BeZnSe<sub>2</sub> (I-42d, no. 122), (110) facet, 5.8 Å film / HSE06@PBE / computed direct band gap 3.179 eV
Zr<sub>2</sub>NbCN<sub>2</sub> (Imm2, no. 44) / optB88-vdW (remark: doubtful: it includes the strain energy of another functional's geometry) / enthalpy of formation -1.5 eV atom⁻¹
SnSi3 (C2/m), (100) surface, 6.6 Å film, hydrogen-capped / HSE06@PBE / VBM depth below vacuum 5.1 eV
tetragonal CsO2 (I4/mmm), (100) surface, 11.2 Å film / DFT-PBE / specific surface energy 0.2 J m⁻²
chalcopyrite CuBS<sub>2</sub>, (110) facet, 5.3 Å film / DFT-PBEsol / VBM depth below vacuum 5.7 eV
bronze-phase titanium dioxide, (100) facet, 5.9 Å film / DFT-PBE / mean nearest-neighbour distance 1.855 Å / film thickness (nucleus to nucleus) 4.112 Å / separation of the closest pair of atoms 1.805 Å
Li<sub>2</sub>VWO<sub>4</sub> (P-1, no. 2) / DFT-r2SCAN / average DOS within approximately ±0.4 eV of the Fermi level 0.352 states/eV per atom
ScTaB<sub>2</sub> (Pmn2<sub>1</sub>, no. 31), (100) facet, 9.4 Å film / DFT-PBEsol / workfunction 3.7 eV
HfGe2Si3N8 (Pm) / DFT-PBE (remark: doubtful: it includes the strain energy of another functional's geometry) / enthalpy of formation -0.7 eV atom⁻¹
ordered W<sub>0.5</sub>Mo<sub>0.5</sub>Ge<sub>0.5</sub>Si<sub>1.5</sub> (P2<sub>1</sub>/m, no. 11), neutral Si<sub>W</sub>, 24-atom cell / DFT-PBE / average DOS within approximately ±0.4 eV of the Fermi level 0.328 states/eV per atom
AgInBi (Imm2, no. 44), (100) facet, 4.8 Å film / DFT-r2SCAN / workfunction 4.0 eV
SrCo2As2 (I4/mmm), (101) surface, 7.4 Å film / DFT-PBEsol / mean nearest-neighbour distance 2.423 Å / film thickness (nucleus to nucleus) 6.257 Å / separation of the closest pair of atoms 2.210 Å